## 4H-carborundum, complex formed by a substitutional nitrogen impurity at the carbon site and a silicon-site vacancy, 4H polytype, charge 0, spin 3/2, on the hexagonal site of C and the quasi-cubic site of Si, about Cs symmetry
r²SCAN on HSE06 geometries results
remark: such values missed their lab check; a state with opposed spins is lower; not HSE06's ground state; not corrected for spin contamination; values under 150 MHz may be the supercell's
D$_{SS}$: 1380 MHz
magnitude of the transverse zero-field splitting from dipolar spin-spin coupling alone: 41 MHz

## carbon (C) (Fd-3m), aluminum at a substitutional site, charge +1, spin 1, about C3v symmetry
r²SCAN on HSE06 geometries results
remark: such values missed their lab check; probably depends on the cell's size; not corrected for spin contamination
D$_{SS}$: 889 MHz
magnitude of the transverse zero-field splitting from dipolar spin-spin coupling alone: 0.00 MHz

## diamond cubic elemental silicon (Fd-3m), complex formed by aluminum at a substitutional site and a single vacancy, charge -1, spin 1, about D3d symmetry
HSE06 hybrid DFT results
remark: such values missed their lab check; the ground state is unsure; not corrected for spin contamination
D$_{SS}$: 231 MHz
magnitude of the transverse zero-field splitting from dipolar spin-spin coupling alone: 0.00 MHz

## α-quartz SiO2 (P3221), interstitial O next to interstitial O, charge 0, spin 1, about C1 symmetry
DD-PBE0 on HSE06 geometries results
remark: such values missed their lab check; not corrected for spin contamination; values under 150 MHz may be the supercell's
D$_{SS}$: 61476 MHz
magnitude of the transverse zero-field splitting from dipolar spin-spin coupling alone: 89 MHz

## α-aluminum(III) oxide (R-3c), complex formed by a substitutional nitrogen impurity at the oxygen site and a substitutional nitrogen impurity at the oxygen site, charge +2, spin 1, about C1 symmetry
r²SCAN on HSE06 geometries results
remark: such values missed their lab check; not corrected for spin contamination
D$_{SS}$: 20339 MHz
magnitude of the transverse zero-field splitting from dipolar spin-spin coupling alone: 193 MHz